Computed values

| compound | space group | method | remark | mean distance between the zirconium site and the 4 closest atoms [Å] |
|---|---|---|---|---|
| ZrSi$_7$C$_8$ | Pm, monoclinic | r2SCAN meta-GGA | - | 2.106 |
| Zr$_3$Si$_3$N$_8$ | R3, rhombohedral | DFT (PBEsol) | doubtful | 2.098 |
| ZrSi5N8 | Pm | DFT (PBEsol) | - | 1.988 |